Calculated properties

r²SCAN+rVV10 + transition-state theory with a kT/h prefactor gives a regular Si-N bond near the interface of nitrided SiO2 on Si(001) (1.5 Å into the amorphous SiO2 from interface 1, total charge 0, reaction: Si-N + H2O → Si-OH + H-N) (remark: one path at one site in one model; not checked against measurements) a log10 kf (kf in s⁻¹, ZPE-corrected) at 125 °C of -0.9, a log10 kf (kf in s⁻¹, ZPE-corrected) at 400 °C of 5.0, a zero-point-corrected log10 of the reverse reaction rate in s⁻¹ at 125 °C of 1.5 and a zero-point-corrected log10 of the reverse reaction rate in s⁻¹ at 400 °C of 6.4.
LC-ωPBE + transition-state theory with a kT/h prefactor predicts that a near-interface C dangling bond with three Si back-bonds at SiO₂ on both polar faces of 4H-SiC, in model 2 (0.8 Å into the 4H-SiC from interface 2, the C face, (000-1), of 4H-SiC against SiO2, total charge 0, reaction: C• + H2 → C-H + H) (remark: one path at one site in one model; the same calculation in HSE06 missed its lab check) has a log10 kf (kf in s⁻¹, ZPE-corrected) at 125 °C of 7.8, a log10 kf (kf in s⁻¹, ZPE-corrected) at 400 °C of 10.1, a zero-point-corrected log10 of the reverse reaction rate in s⁻¹ at 125 °C of 6.1 and a zero-point-corrected log10 of the reverse reaction rate in s⁻¹ at 400 °C of 9.1.